Simulation summary

CoCO3 (R-3c) / r2SCAN / unit cell dimension a: 4.653 Å / cell length c: 14.821 Å [experimental value: a = 4.662, c = 14.963 Å (calcite type)]
zinc dibromide (ZnBr2) (I4_1/acd) / HSE06+D3 / calculated bandgap: 4.49 eV